Calculated properties

compound & system & theory & remark & ⁷¹Ga NMR quadrupolar coupling parameter C_Q [MHz] & asymmetry parameter of the nuclear quadrupole interaction \\
\hline
a-InGaZnO₄ model prepared by cooling at 3 K/ps & Ga atom (bonded to 5 O at 1.89 to 2.14 Å), sample 1, generated by quenching, no defect introduced & r²SCAN & such values missed their lab check; a learned potential made the glass & 10.2 & 0.29 \\